Calculated properties

With r2SCAN ΔSCF on r2SCAN+rVV10 geometries, we obtain for a surface O atom (bonded to H, and to Xe of the adsorbate; accepting an H bond from O, donating an H bond to O; 1.4 Å above the adsorbate-free surface's top heavy atom) beside reacted XeF2 (split into FHOXe (with OH from the slab, with no bond to the surface) and F (on Si)) on α-cristobalite SiO2(101) with 4.9 single silanols per nm² (coverage 0.61 per nm²) (remark: its lab check passed, but had no case like this; other products may be lower) a core-level O 1s binding energy (from the vacuum level of the adsorbate-free surface, calibrated to one measured line) of 537.54 eV, a core-level O 1s binding-energy shift (relative to the substrate's own line) of -0.43 eV, an initial-state part of the O 1s shift (relative to the substrate's own line) of 0.13 eV and a final-state (screening) part of the O 1s shift (relative to the substrate's own line) of -0.56 eV.